DFT results

[r2SCAN] Hg1 Mg2 S4 Zn1 in R3m, No. 160: cell volume per atom = 22.6 Å³ per atom